Calculated properties

## the reaction CHCCCHCO* → CHCCCH* + CO* on Rh(100)
RPBE//rev-vdW-DF2 results
remark: not checked against measurements
reaction energy for separately adsorbed reactants and products: -1.07 eV

## the reaction cyclo[C(CH3)(NCH3)N(CH3)Si]* → SiC(CH3)(NCH3)2* on Ni/Si-terminated NiSi(010) (axes b < a < c)
RPBE//rev-vdW-DF2 results
remark: not checked against measurements; a bond is so stretched that an adsorbate may be little more than its pieces; the surface itself rearranges; a pose that displaces a surface atom is lower
reaction energy for separately adsorbed reactants and products: -0.01 eV

## uncovered Au(111) surface, etch step Cl2(g) → Cl (on 2 Au) + Cl (on 3 Au) (Cl2 breaking its Cl-Cl bond), in-plane supercell area: 1.16 nm2
RPBE//r2SCAN+rVV10 results
remark: not checked against measurements
reaction energy from the separated reactants to the product: -1.13 eV

## the reaction Ru(dmbd)(CO)2* → Ru(CO)2* + dmbd* on Al/Ru-terminated RuAl(110), dmbd: 2,3-dimethylbutadiene
r2SCAN+rVV10//rev-vdW-DF2 results
remark: this method puts whole depositions too far uphill; the slab's lower magnetic state isn't used
reaction energy for separately adsorbed reactants and products: -0.11 eV

## the reaction HCOOH* + F* → HCOO* + HF* on Ru(0001) precovered with 11.8 F per nm², 1.02 nm² cell
RPBE//rev-vdW-DF2 results
remark: not checked against measurements; an adsorbed state may be short-lived
reaction energy for separately adsorbed reactants and products: 0.42 eV

## hydrogenated amorphous silicon carbonitride (SiCN:H) with 21% H (modelled as Si46N32C26H28), reaction Si-N + H2 → Si-H + H-N of one molecule with one Si-N bond, at one 1.84 Å bond picked for a low product, with the attacked Si bonded to 1 N and 3 C, and the leaving N to 3 Si at angles of 84° and 132° to the bond
r2SCAN on r2SCAN+rVV10 geometries results
remark: the same calculation in r2SCAN+rVV10 missed its lab check on reaction energies; the glass is a bond-switching model; this glass's gap and easiest reactions may be those of defects
reaction energy relative to the gas-phase molecule and the pristine glass (negative = exothermic): -0.78 eV

## amorphous Zn2SiO4, reaction Zn-O + HCl → Zn-Cl + H-O of one molecule with one Zn-O bond, at one 3.36 Å bond picked for a low transition state, with the attacked Zn bonded to 3 O, and the leaving O to 1 Si and 2 Zn at angles of 64°, 113° and 139° to the bond
r2SCAN+rVV10 results
remark: this method missed its lab check on reaction energies; a learned potential made the glass; other bonds change too; the search is unsure in glasses with a metal; the molecule falls apart with no barrier; the attacked bond doesn't fully break; counted from a lower form of the glass
reaction energy relative to the gas-phase molecule and the pristine glass (negative = exothermic): -2.02 eV

## surface reaction Hf(NH₃)I₄_ads → Hf(NH₂)I₄_ads + H_ads on HfN(100), Hf/N termination
optB88-vdW//rev-vdW-DF2 results
remark: this method puts whole depositions too far uphill
reaction energy for separately adsorbed reactants and products: -0.57 eV